Calculated properties

AuSn4Sb3 (No. 31), neutral Au-on-Sn antisite defect (AuSn) (site 1 of 3), 32 atoms per supercell, pure elements as reference by DFT (PBEsol) -> E_f 0.30 eV
NbWS2Se2 (No. 156), neutral W interstitial (W_i), 48 atoms per supercell, pure elements as reference by MS1 (remark: doubtful: it includes the strain energy of another functional's geometry) -> E_f 5.76 eV
K2CdPbO4 (No. 10), neutral Pb monovacancy (VPb), 32 atoms per supercell, pure elements as reference by MACE-MPA-0 (machine-learned potential) -> E_f 6.53 eV
Nb2VW (P4/mmm), neutral Nb vacancy, 32-atom cell, from the pure elements by HSE06 hybrid DFT (remark: not the ground state; doubtful: it includes the strain energy of another functional's geometry) -> E_f 4.05 eV
Bi2Sb4SeTe8, neutral Te-on-Bi antisite defect (TeBi) (next to 2 Se and 4 Te) in a sheet, 30 atoms per supercell, pure elements as reference by HSE06 hybrid DFT (remark: doubtful: it includes the strain energy of another functional's geometry) -> E_f 1.51 eV
Sc6In2N (No. 225), neutral Sc monovacancy (VSc), 36 atoms per supercell, pure elements as reference by r2SCAN+D3(BJ)-ATM -> E_f 1.68 eV
ordered In0.5Ga0.5P0.5Sb0.5 (No. 24), neutral P-on-Ga antisite defect (PGa), 32 atoms per supercell, pure elements as reference by OFR2 (remark: doubtful: it includes the strain energy of another functional's geometry) -> E_f 2.10 eV
NbMo6 (No. 148), neutral Nb monovacancy (VNb), 35-atom simulation cell, Nb-rich chemical potentials by DFT (PBEsol) -> E_f 3.63 eV
ordered Hf2Sn0.5Ge0.5 (No. 124), neutral H interstitial defect (H_i), 24 atoms per supercell, pure elements as reference by TM (remark: doubtful: it includes the strain energy of another functional's geometry) -> E_f -1.06 eV
Mg3VO4 (P2/c), neutral V-on-Mg antisite (site 2 of 3), 32-atom cell, from the pure elements by DFT (PBEsol) -> E_f 2.37 eV
MoRu2Ni (P4/mmm), neutral Ni vacancy, 32-atom cell, from the pure elements by r2SCAN meta-GGA -> E_f 2.86 eV
ordered HfSe1.75Te0.25 (No. 156), neutral Hf monovacancy (VHf) (site 4 of 4), 36 atoms per supercell, pure elements as reference by r2SCAN+D3(BJ) -> E_f 8.10 eV
Sr5Tl3 (No. 69), neutral Tl monovacancy (VTl) (10-fold site), 32-atom simulation cell, Sr-rich chemical potentials by r2SCAN meta-GGA -> E_f 0.33 eV
La2CoGe2 (C2/m), neutral La vacancy (8-fold site), 30-atom cell, from the pure elements by HSE06 hybrid DFT (remark: doubtful: it includes the strain energy of another functional's geometry) -> E_f 3.59 eV
ferroelectric alpha-K2ZnBr4, neutral Br monovacancy (VBr) (site 4 of 4), 28 atoms per supercell, pure elements as reference by DFT-LDA (remark: doubtful: it includes the strain energy of another functional's geometry) -> E_f 3.78 eV
ordered W0.25Mo1.75N (No. 25), neutral W-on-Mo antisite defect (WMo) (site 7 of 7), 24 atoms per supercell, pure elements as reference by OFR2 (remark: doubtful: it includes the strain energy of another functional's geometry) -> E_f 0.36 eV
Zr6RhAs2 (No. 157), neutral Zr monovacancy (VZr) (14-fold site), 27 atoms per supercell, pure elements as reference by DFT (PBEsol) -> E_f 2.47 eV
ordered TaW1.5Mo0.5N3 (No. 156), neutral N monovacancy (VN) (next to 3 Mo and 1 W), 48 atoms per supercell, pure elements as reference by r2SCAN meta-GGA -> E_f 0.95 eV
Cd6SSe2Te3 (C222), neutral F interstitial, 24-atom cell, from the pure elements by DFT-LDA (remark: doubtful: it includes the strain energy of another functional's geometry) -> E_f -2.67 eV
W2TiMoTe8 (Pmm2), neutral Ti-on-Te antisite (next to 1 Mo and 2 W), 24-atom cell, from the pure elements by PET-OMat-S (machine-learned potential) (remark: doubtful: it includes the strain energy of another functional's geometry) -> E_f 2.12 eV
Sr5Cu2O8 (No. 139), neutral N interstitial defect (N_i), 45 atoms per supercell, pure elements as reference by DFT (PBEsol) -> E_f 2.65 eV
ScZn2BiO6 (No. 146), neutral Sc monovacancy (VSc), 40 atoms per supercell, pure elements as reference by HSE06 hybrid DFT (remark: doubtful: it includes the strain energy of another functional's geometry) -> E_f 15.69 eV
In3GaSe2S2 (Cm), neutral In vacancy (next to 1 In, 2 S and 1 Se), 24-atom cell, from the pure elements by HSE06+D3(BJ) (remark: doubtful: it includes the strain energy of another functional's geometry) -> E_f 4.30 eV
HfTiMnRh (No. 99), neutral Hf monovacancy (VHf), 32 atoms per supercell, pure elements as reference by r2SCAN meta-GGA -> E_f 3.72 eV
Au4Zn3In (No. 123), neutral Au monovacancy (VAu), 32 atoms per supercell, pure elements as reference by MACE-MPA-0 (machine-learned potential) -> E_f 0.17 eV
Ti3GaC (Cmmm), neutral Ti interstitial, 30-atom cell, from the pure elements by r2SCAN meta-GGA -> E_f 2.42 eV
La2GeS5 (Pbam), neutral Ge vacancy, 32-atom cell, from the pure elements by DFT (PBEsol) -> E_f 2.79 eV
Sc6ZnIn (No. 123), neutral B interstitial defect (B_i), 32 atoms per supercell, pure elements as reference by optB88-vdW (remark: doubtful: it includes the strain energy of another functional's geometry) -> E_f -0.19 eV
ordered HfS0.75Se0.75Te0.5 (No. 1), neutral S monovacancy (VS) (site 3 of 3), 24 atoms per supercell, pure elements as reference by rVV10 (remark: doubtful: it relaxed to a cell whose proportions differ from the given one's by over 8%) -> E_f 4.40 eV
Y2HfRh2 (No. 127), neutral Rh monovacancy (VRh), 30 atoms per supercell, pure elements as reference by AM05 (remark: doubtful: it includes the strain energy of another functional's geometry) -> E_f 2.31 eV
Zr2RuGa8 (No. 123), neutral Ru monovacancy (VRu), 44 atoms per supercell, pure elements as reference by HSE06 hybrid DFT (remark: doubtful: it includes the strain energy of another functional's geometry) -> E_f 1.68 eV
RuAl6Si2 (P31m), neutral Si vacancy, 27-atom cell, from the pure elements by OFR2 -> E_f 1.36 eV